formula	case	method	remark	minimum O–Ru bond length [Å]	longest O-Ru bond distance [Å]	length of the O-Ti bond to the adsorbed species [Å]
(2×2)-O_hcp/Ru(0001) at θ_O = 0.25	surface O atom (bonded to 3 Ru, and to Ti of the adsorbate; 0.4 Å above the adsorbate-free surface's top heavy atom) beside intact adsorbed TiBr4, coverage 0.99 × 10¹⁴ cm⁻²	r²SCAN+rVV10	partly dissociated, with a bond stretched by over 18%; at best metastable, as a reacted form is lower; a bond of the surface opens	2.18	2.21	1.82